r²SCAN+U gives AsCuMnO6 (P-31c) a volume magnetization μ0M of 0.14 T and a spin polarisation at the Fermi level of 100 %.
r2SCAN meta-GGA gives EuO16V4Y3 (C222) a volume magnetization μ0M of 0.22 T.
r2SCAN meta-GGA gives TiSnS2 (P63/mmc) a volume magnetization μ0M of 0.11 T and a spin polarisation at the Fermi level of 55 %.
r²SCAN+rVV10 predicts that Ba7BiSe5 (Cmcm) has a volume magnetization μ0M of 0.023 T and a spin polarisation at the Fermi level of 45 %.
r2SCAN meta-GGA gives Ru6ScTa5 (Cmmm) a volume magnetization μ0M of 0.10 T and a spin polarisation at the Fermi level of 57 %.
r2SCAN meta-GGA gives GaTe2Ti5 (I4/mcm) a volume magnetization μ0M of 0.046 T and a spin polarisation at the Fermi level of 18 %.
r²SCAN+rVV10 gives EuGeS3 (P-1) a volume magnetization μ0M of 0.66 T.
r²SCAN+U gives Na2CrCl6 (P21/c) a volume magnetization μ0M of 0.11 T.
r²SCAN+U gives F5Fe6O7 (Pm) a volume magnetization μ0M of 0.059 T.
r²SCAN+U+rVV10 gives Ag2Cl8Cs3Mn (P-3m1) a volume magnetization μ0M of 0.11 T and a spin polarisation at the Fermi level of 100 %.
r²SCAN+U predicts that CuNb2O6 (C2) has a volume magnetization μ0M of 0.12 T.
r²SCAN+rVV10 gives C16H28CuN2O10S4 (P-1) a volume magnetization μ0M of 0.021 T.
r²SCAN+U predicts that CoF9V2 (C2) has a volume magnetization μ0M of 0.41 T and a spin polarisation at the Fermi level of 100 %.
r²SCAN+rVV10 predicts that Fe(BC4N4)2·2H2O (I-42d) has a volume magnetization μ0M of 0.14 T.
r2SCAN meta-GGA gives AgMn4S8 (F-43m) a volume magnetization μ0M of 0.61 T and a spin polarisation at the Fermi level of 98 %.
r2SCAN meta-GGA predicts that PuS3Y (Pnma) has a volume magnetization μ0M of 0.52 T.
r2SCAN meta-GGA gives ScCo5Zn7 (Imm2) a volume magnetization μ0M of 0.50 T and a spin polarisation at the Fermi level of 9 %.
r2SCAN meta-GGA predicts that AgBa2O6Pt (I4/m) has a volume magnetization μ0M of 0.24 T and a spin polarisation at the Fermi level of -76 %.
r2SCAN meta-GGA predicts that La3Fe2Ge2N3 (I4/mmm) has a volume magnetization μ0M of 0.30 T and a spin polarisation at the Fermi level of 15 %.
r²SCAN+U gives Sr2CoRhO6 (C2/m) a volume magnetization μ0M of 0.59 T and a spin polarisation at the Fermi level of -100 %.
r²SCAN+U gives CeCl6PbTl (P-31c) a volume magnetization μ0M of 0.037 T.
r2SCAN meta-GGA predicts that GdK2O8P2Rb (P-3m1) has a volume magnetization μ0M of 0.37 T.
r2SCAN meta-GGA gives CaF6Fr2Na (Fm-3m) a volume magnetization μ0M of 0.062 T and a spin polarisation at the Fermi level of -100 %.
r²SCAN+U predicts that AsMnO6Pd (C2/c) has a volume magnetization μ0M of 0.51 T.